Computed values

Calculations on the (0001) surface of LiDySn (P63mc) (ending in half a plane of Dy over 3 Li) with r2SCAN yield an electron work function of 2.2 eV.
Calculations on the PaN(111) surface (Fm-3m) (top layer Pa, then N) with r2SCAN yield an electron work function of 3.1 eV.